formula & symmetry & system & method & remark & a$_{iso}$(⁸⁷Sr) [MHz] & dipolar hyperfine coupling constant T of ⁸⁷Sr (A∥ = a$_{iso}$ + 2T) [MHz] \\
\hline
tetragonal SrTiO3 & I4/mcm & vacancy of Ti, charge -3, spin 1/2, about C1 symmetry, nucleus: Sr with 12 O at 2.44 to 2.97 Å, 2.44 Å from the atom with the most spin, mean of 2 alike & HSE06 & this charge is never the stable one; some of the distortion may be the host's own; the isotropic part lacks core polarization & 3.33 & -0.27 \\